Calculated properties

| Formula | Space group | Case | Functional | Remark | Result |
|---|---|---|---|---|---|
| Zr4AlC3 | P63/mmc | interstitial Li | r²SCAN | - | binding energy (BE) of one additional Li atom 0.05 eV; insertion voltage for a single Li atom 0.05 V; relaxation volume of one Li interstitial 7.0 Å^3; ΔM_tot of the cell on adding one Li atom 0.00 μB |
| Cd3Zn2TeSe4 | No. 44 | Li in an interstitial position (Li_{i}) | r2SCAN+rVV10 | may include the filling of a band | binding energy (BE) of one additional Li atom 0.13 eV; insertion voltage for a single Li atom 0.13 V |
| Zn2SiO4 (zinc silicate) | No. 61 | Li in an interstitial position (Li_{i}) | r²SCAN | may include the filling of a band | binding energy (BE) of one additional Li atom 0.25 eV; insertion voltage for a single Li atom 0.25 V |
| GeSi7 | No. 215 | Li in an interstitial position (Li_{i}) | r²SCAN | - | binding energy (BE) of one additional Li atom -0.29 eV; insertion voltage for a single Li atom -0.29 V; relaxation volume of one Li interstitial 4.1 Å^3; ΔM_tot of the cell on adding one Li atom 0.00 μB |
| ScIrO4 | No. 14 | Li in an interstitial position (Li_{i}) | r²SCAN | may include the filling of a band | binding energy (BE) of one additional Li atom 2.51 eV; insertion voltage for a single Li atom 2.51 V |
| Ba2SrB18 | No. 123 | Li in an interstitial position (Li_{i}) | r²SCAN | - | binding energy (BE) of one additional Li atom -0.69 eV; insertion voltage for a single Li atom -0.69 V; relaxation volume of one Li interstitial 3.1 Å^3; ΔM_tot of the cell on adding one Li atom 0.00 μB |
| Fe3AlSi2 | No. 123 | Li in an interstitial position (Li_{i}) | GGA-PBEsol | - | binding energy (BE) of one additional Li atom -4.60 eV; insertion voltage for a single Li atom -4.60 V; relaxation volume of one Li interstitial 19.2 Å^3; ΔM_tot of the cell on adding one Li atom 1.95 μB |
| Ge3Si13 | No. 1 | Li in an interstitial position (Li_{i}) | r²SCAN | may include the filling of a band | binding energy (BE) of one additional Li atom -0.37 eV; insertion voltage for a single Li atom -0.37 V |
| Ti5Si | R32 | interstitial Li | r²SCAN | - | binding energy (BE) of one additional Li atom -2.41 eV; insertion voltage for a single Li atom -2.41 V; relaxation volume of one Li interstitial 14.0 Å^3; ΔM_tot of the cell on adding one Li atom 0.31 μB |
| ScWN3 | No. 161 | Li in an interstitial position (Li_{i}) | r²SCAN | may include the filling of a band | binding energy (BE) of one additional Li atom 0.06 eV; insertion voltage for a single Li atom 0.06 V |
| Sn2GeSi | No. 122 | Li in an interstitial position (Li_{i}) | r²SCAN | may include the filling of a band | binding energy (BE) of one additional Li atom 0.16 eV; insertion voltage for a single Li atom 0.16 V |
| MgHg2Cd2Te5 | No. 119 | Li in an interstitial position (Li_{i}) | r2SCAN+rVV10 | may include the filling of a band | binding energy (BE) of one additional Li atom 0.50 eV; insertion voltage for a single Li atom 0.50 V |
| VS (vanadium monosulfide) | No. 194 | Li in an interstitial position (Li_{i}) | r²SCAN | may include the filling of a band | binding energy (BE) of one additional Li atom -1.53 eV; insertion voltage for a single Li atom -1.53 V |
| Zr6N5 | C2/m | interstitial Li | r²SCAN | - | binding energy (BE) of one additional Li atom -3.49 eV; insertion voltage for a single Li atom -3.49 V; relaxation volume of one Li interstitial 8.7 Å^3; ΔM_tot of the cell on adding one Li atom 0.00 μB |
| BaNiO2 | No. 63 | Li in an interstitial position (Li_{i}) | r2SCAN+U | - | binding energy (BE) of one additional Li atom -0.02 eV; insertion voltage for a single Li atom -0.02 V; relaxation volume of one Li interstitial 6.8 Å^3; ΔM_tot of the cell on adding one Li atom 1 μB |
| Cd5Te4Se | P3m1 | interstitial Li | r²SCAN | may include the filling of a band | binding energy (BE) of one additional Li atom 0.30 eV; insertion voltage for a single Li atom 0.30 V |
| SrNbO3 | Pnma | interstitial Li | r²SCAN | - | binding energy (BE) of one additional Li atom -1.91 eV; insertion voltage for a single Li atom -1.91 V; relaxation volume of one Li interstitial 8.6 Å^3; ΔM_tot of the cell on adding one Li atom 0.00 μB |
| Ca2Ti3O8 | No. 12 | Li in an interstitial position (Li_{i}) | r²SCAN | may include the filling of a band | binding energy (BE) of one additional Li atom 0.88 eV; insertion voltage for a single Li atom 0.88 V |
| CdBeTe2 | No. 33 | Li in an interstitial position (Li_{i}) | r2SCAN+rVV10 | may include the filling of a band | binding energy (BE) of one additional Li atom -0.75 eV; insertion voltage for a single Li atom -0.75 V |
| Ruddlesden-Popper Ba2ZrO4 | I4/mmm | interstitial Li | r²SCAN | may include the filling of a band | binding energy (BE) of one additional Li atom -1.89 eV; insertion voltage for a single Li atom -1.89 V |
| β′-gadolinium molybdate | - | Li in an interstitial position (Li_{i}) | r²SCAN | may include the filling of a band | binding energy (BE) of one additional Li atom 1.00 eV; insertion voltage for a single Li atom 1.00 V |
| Hg3CdTe4 | No. 215 | Li in an interstitial position (Li_{i}) | r2SCAN+rVV10 | sensitive to the k-mesh | binding energy (BE) of one additional Li atom 0.66 eV; insertion voltage for a single Li atom 0.66 V |
| Mn2Fe(CN)6 | P-31m | interstitial Li | r²SCAN | - | binding energy (BE) of one additional Li atom -0.37 eV; insertion voltage for a single Li atom -0.37 V; relaxation volume of one Li interstitial 2.4 Å^3; ΔM_tot of the cell on adding one Li atom 1 μB |
| MnFe2Sn3 | No. 65 | Li in an interstitial position (Li_{i}) | r²SCAN | - | binding energy (BE) of one additional Li atom 0.42 eV; insertion voltage for a single Li atom 0.42 V; relaxation volume of one Li interstitial 5.9 Å^3; ΔM_tot of the cell on adding one Li atom 2.03 μB |